DFT-r2SCAN predicts that W2S3Se (space group Cm) (+2% biaxial strain in the (100) plane) (remark: doubtful: it includes the strain energy of another functional's geometry) has an energy relative to the unstrained structure of 0.010 meV/atom.
CHGNet 0.3.0 (machine-learned potential) gives rhombohedral Sn5S2Se3 (space group #166) (under uniaxial strain of -3% in the [100] direction, other dimensions fixed) an energy relative to the unstrained structure of 3.574 meV/atom and a σ_uniaxial (tensile > 0) of -1.333 GPa.
DFT-PBEsol gives In2PSb (space group R3m) (+1.5% shear strain between [1-100] and [11-20]) an energy relative to the unstrained structure of 0.389 meV/atom and a shear stress of 0.335 GPa.
DFT-PBEsol gives oldhamite (calcium sulphide) (uniaxial strain ∥ [001]: +2%) (remark: doubtful: it includes the strain energy of another functional's geometry) an energy relative to the unstrained structure of 7.743 meV/atom.
GFN1-xTB (tight binding) predicts that monoclinic Ga2PAs (space group #8) ((001)-plane biaxial strain: +1.5%) has an energy relative to the unstrained structure of 3.385 meV/atom and an average of the two in-plane principal stresses (tension taken as positive) of 1.566 GPa.
PET-MAD-S 1.6+D3(BJ) (machine-learned potential) predicts that monoclinic HfPtS4 (space group #10) ((100)-plane biaxial strain: -2%) has an energy relative to the unstrained structure of 6.882 meV/atom and an average of the two in-plane principal stresses (tension taken as positive) of -2.682 GPa.
r2SCAN+D3(BJ) gives trigonal elemental selenium (space group #154) ((0001)-plane biaxial strain: -2%) an energy relative to the unstrained structure of 2.659 meV/atom and an average of the two in-plane principal stresses (tension taken as positive) of -0.479 GPa.
DFT (LDA) predicts that graphite (carbon) (space group #194) (-2.4% (0001) biaxial strain, out-of-plane dimension fixed) has an energy relative to the unstrained structure of 44.26 meV/atom and an average of the two in-plane principal stresses (tension taken as positive) of -35.20 GPa.
MACE-MPA-0 (machine-learned potential) gives Sn2Si5Ge (space group P3m1) (-0.5% uniaxial strain along [11-20]) an energy relative to the unstrained structure of 0.170 meV/atom and a σ_uniaxial (tensile > 0) of -0.438 GPa.
SevenNet-0 (machine-learned potential) predicts that Co2PdPtNi2 (space group P3m1) (+1.6% uniaxial strain along [0001]) has an energy relative to the unstrained structure of 3.018 meV/atom and a σ_uniaxial (tensile > 0) of 4.795 GPa.
DFT-PBEsol gives KSrHfBiO6 (space group F-43m) (+0.75% biaxial strain in the (001) plane) an energy relative to the unstrained structure of 1.577 meV/atom and an average of the two in-plane principal stresses (tension taken as positive) of 2.589 GPa.
DFT-PBEsol gives an atomically thin sheet of GeBi2Te4 (biaxially strained in plane by +4%) an energy relative to the unstrained structure of 22.06 meV/atom and an avg. in-plane σ2D (tension > 0) of 3.546 N/m.
DFT-PBE gives orthorhombic Ba2TiSnO6 (space group #25) (uniaxial strain ∥ [001]: +1.5%) an energy relative to the unstrained structure of 1.160 meV/atom and a σ_uniaxial (tensile > 0) of 1.927 GPa.
MACE-MPA-0 (machine-learned potential) gives TmYAg2 (space group Fm-3m) (+0.75% biaxial strain in the (111) plane) an energy relative to the unstrained structure of 1.024 meV/atom and an average of the two in-plane principal stresses (tension taken as positive) of 0.914 GPa.
Stillinger-Weber (force field) gives 4H-zinc(II) sulfide (+1.6% (10-10) biaxial strain, out-of-plane dimension fixed) an energy relative to the unstrained structure of 4.920 meV/atom and an average of the two in-plane principal stresses (tension taken as positive) of 2.378 GPa.
PET-MAD-S 1.6 (machine-learned potential) gives trigonal Pb3S2Se (space group #164) (+1.6% (0001) biaxial strain, out-of-plane dimension fixed) an energy relative to the unstrained structure of 4.990 meV/atom and an average of the two in-plane principal stresses (tension taken as positive) of 1.754 GPa.
DFT-PBE gives SiGeO4 (space group Cmmm) (-1.5% uniaxial strain along [001]) an energy relative to the unstrained structure of 3.112 meV/atom and a σ_uniaxial (tensile > 0) of -7.415 GPa.
GFN1-xTB (tight binding) predicts that orthorhombic SnSi5Ge6 (space group #25) (under uniaxial strain of -1.5% in the [100] direction, other dimensions fixed) has an energy relative to the unstrained structure of 2.161 meV/atom and a σ_uniaxial (tensile > 0) of -1.982 GPa.
DFT-r2SCAN gives moganite (silicon dioxide) (space group #15) (under uniaxial strain of +2% in the [001] direction, other dimensions fixed) an energy relative to the unstrained structure of 0.532 meV/atom and a σ_uniaxial (tensile > 0) of 1.103 GPa.
CHGNet 0.3.0 (machine-learned potential) gives germanium-III (uniaxial strain ∥ [110]: +2.4%) (remark: doubtful: it relaxed to a cell whose proportions differ from the given one's by over 8%) an energy relative to the unstrained structure of 0.511 meV/atom and a σ_uniaxial (tensile > 0) of 0.371 GPa.
PET-OMat-S (machine-learned potential) predicts that tetragonal MnFeNi6 (space group #123) ((001)-plane biaxial strain: -0.8%) has an energy relative to the unstrained structure of 1.058 meV/atom and an average of the two in-plane principal stresses (tension taken as positive) of -1.926 GPa.
DFT-PBEsol predicts that MgZnSn2O6 (space group R3) (+3.6% biaxial strain in the (0001) plane) (remark: doubtful) has an energy relative to the unstrained structure of 29.96 meV/atom.
PET-OMAD-S (machine-learned potential) gives Sr5Bi3 (space group P63/mcm) (+2.25% uniaxial strain along [1-100]) an energy relative to the unstrained structure of 3.362 meV/atom and a σ_uniaxial (tensile > 0) of 1.236 GPa.
PBE+D3(BJ) gives BiSb3SeTe5 (space group R3m) (+2.25% shear strain between [100] and [010]) an energy relative to the unstrained structure of 1.482 meV/atom and a shear stress of 0.674 GPa.
PBE+D3(BJ) predicts that hexagonal TlGaSSe (space group #187) (uniaxial strain ∥ [1-100]: +2%) has an energy relative to the unstrained structure of 1.861 meV/atom and a σ_uniaxial (tensile > 0) of 1.199 GPa.
DFT-PBEsol gives trigonal Ga3Al2InN3P3 (space group #157) (+3% (11-20) biaxial strain, out-of-plane dimension fixed) an energy relative to the unstrained structure of 21.16 meV/atom and an average of the two in-plane principal stresses (tension taken as positive) of 6.931 GPa.
PET-MAD-S 1.6 (machine-learned potential) gives ZnIn2Te4 (space group I-4) (+1.6% biaxial strain in the (001) plane, other dimensions held) an energy relative to the unstrained structure of 3.227 meV/atom and an average of the two in-plane principal stresses (tension taken as positive) of 0.911 GPa.
PET-MAD-S 1.6 (machine-learned potential) predicts that tetragonal TiNiSi2 (space group #123) (uniaxial strain ∥ [001]: +0.8%) has an energy relative to the unstrained structure of 0.536 meV/atom and a σ_uniaxial (tensile > 0) of 1.723 GPa.
MACE-MPA-0 (machine-learned potential) predicts that tetragonal MnCoAl2 (space group #123) ((110)-plane biaxial strain: +1.2%) has an energy relative to the unstrained structure of 2.117 meV/atom and an average of the two in-plane principal stresses (tension taken as positive) of 2.287 GPa.
PET-OMAD-S (machine-learned potential) predicts that Bi5Sb3 (space group R3m) (+1.6% uniaxial strain along [11-20], other dimensions held) has an energy relative to the unstrained structure of 1.865 meV/atom and a σ_uniaxial (tensile > 0) of 1.126 GPa.
DFT-PBE gives rhombohedral CsGeCl3 (space group R3m) (-1.5% biaxial strain in the (0001) plane) an energy relative to the unstrained structure of 0.919 meV/atom and an average of the two in-plane principal stresses (tension taken as positive) of -0.246 GPa.
PET-OMat-S (machine-learned potential) predicts that orthorhombic Ag2Cd (space group #71) (+2.4% (001) biaxial strain, out-of-plane dimension fixed) has an energy relative to the unstrained structure of 10.31 meV/atom and an average of the two in-plane principal stresses (tension taken as positive) of 3.402 GPa.